DFT results

crystal & symmetry & case & functional & remark & engineering tensile strain at the peak stress [%] \\
\hline
InAs & F-43m & in tension along [221], other stresses relaxed & RPBE & not checked against measurements & 17.5 \\